Simulation summary

DFT (r2SCAN) run on KGaO2 in Pbca finished: O 2p PDOS per atom integrated over occupied states = 5.1, centroid of the occupied O 2p PDOS (E_VBM = 0) = -1.27 eV
DFT (r2SCAN) run on La2RhPd3P4 in P-4m2 finished: ⟨ε_2^inter⟩ (800–2500 nm) = 32
r2SCAN+rVV10 run on KSm2Sb3Se8 in Pnma finished: enthalpy of formation = -1.15 eV/atom
DFT (r2SCAN) run on Zr2Fe5B4 in Fmmm finished: ħω_p = 2.91 eV, square root of the mean-square Fermi velocity = 2.89 ×10⁵ m/s, ρ_0 × λ = 17.6 ×10⁻¹⁶ Ω m², lowest free-carrier plasma energy = 2.63 eV, maximum plasma energy ħω_p = 3.19 eV, resistivity–mean free path product along the best axis = 15.3 ×10⁻¹⁶ Ω m²
DFT (r2SCAN) run on SrAl2Si2O8 in P21/c finished: calculated band gap = 5.57 eV
DFT (r2SCAN) run on AgCuS in Pnma finished: average volume of silver atoms by Bader partitioning = 19.4 Å^3, average volume of copper atoms by Bader partitioning = 13.4 Å^3, average volume of sulfur atoms by Bader partitioning = 20.6 Å^3
DFT (r2SCAN) run on HfRuZn11 in C2/m finished: average volume of hafnium atoms by Bader partitioning = 16.5 Å^3, average volume of ruthenium atoms by Bader partitioning = 17.9 Å^3, average volume of zinc atoms by Bader partitioning = 14.1 Å^3
r2SCAN+rVV10 run on CsTaS3 in Pnma finished: absolute value of the nuclear quadrupole coupling constant of tantalum = 1471 MHz, highest nuclear quadrupole resonance frequency of tantalum = 315 MHz